Computed values

formula; space group; functional; remark; result
Ag₂SrGeSi; I4mm, no. 107; PET-OMat-S (machine-learned potential); without LO-TO splitting; highest Γ-point phonon frequency 320 cm^-1
Ga4Al3N4As3; Imm2; PET-OMat-S (machine-learned potential); -; V/N 15.5 Å^3/atom